First-principles data

r²SCAN predicts that FeCoNi₄S₈ (F4̄3m) has a m(Ni) of -0.79 μ_B, a m(Co) of 1.99 μ_B and a m(Fe) of 3.06 μ_B. r²SCAN predicts that MgIrGe (P4/nmm) has an interband contribution to ε2 at 0.5 eV of 23, an interband contribution to ε2 at 0.75 eV of 7.8, an interband contribution to ε2 at 1 eV of 5.9, an interband contribution to ε2 at 1.25 eV of 6.7, an interband contribution to ε2 at 1.5 eV of 12 and an interband contribution to ε2 at 2 eV of 18. r²SCAN predicts that Al₆Mo (Cmcm) has a cell volume per atom of 16.6 Å3/atom. r2SCAN+rVV10 gives Ga₄AgSe₇ (Pmn2₁) a cell volume per atom of 26.6 Å3/atom. r²SCAN gives CaAu2Si (Cmcm) a 3d-projected local density of states at the Fermi level per eV per calcium atom of 0.35, a 5d-projected local density of states at the Fermi level per eV per gold atom of 0.12 and a 3p-projected local density of states at the Fermi level per eV per silicon atom of 0.59. r2SCAN+rVV10 gives HfTe2S6 (C2/m) an effective electron mass in the b direction of 0.24 m0, an electron effective mass at 13° from the normal to the ab plane of 0.38 m0 and an effective mass of electrons at an angle of 13° to the crystallographic a axis of 5.7 m0. r2SCAN+U predicts that AcCr₃B₄O₁₂ (R32) has a chromium 3d occupation number per atom of 4.0, a Cr 3d-band center vs. VBM (occupied states) of -2.07 eV, an actinium 6d occupation number per atom of 1.0, an Ac 6d-band center vs. VBM (occupied states) of -3.82 eV, an actinium 5f occupation number per atom of 0.4 and an Ac 5f-band center vs. VBM (occupied states) of -3.38 eV. r²SCAN predicts that Ba5Mg4Ag (P4/mmm) has a real part of the dielectric function at 633 nm of 0.79 and an imaginary part of the relative permittivity at 633 nm of 11.